Simulation summary

compound  case  theory  remark  transition-state interatomic distance of the Si–Cl bond broken in the reaction [Å]  lower bound on ν‡ (imaginary mode, absolute value) [cm^-1]
bare Ir(111)  reaction SiCl4 → SiCl3* + Cl* (dissociative adsorption), 1.02 nm² cell  r²SCAN+rVV10  -  2.55  72
clean Pt(111)  reaction SiCl4 → SiCl3* + Cl* (dissociative adsorption), 1.07 nm² supercell  r²SCAN+rVV10  its electronic state is in doubt  2.37  36